Computed values

| Crystal | Case | Method | Remark | ΔEr averaged over coverage from 0 to this value [eV] |
|---|---|---|---|---|
| (0001) surface of AlN with an F : top-Al ratio of 3 : 4, loaded with 1.0 HF/nm² | reaction HF(g) → HF(surface, split or whole), 1.00 nm² surface cell | (RPA+rSE)@PBEsol//r²SCAN+rVV10 | not checked against measurements; a rebuilt layer, which a real surface needn't reach; the polar slab has an unscreened field | -1.61 |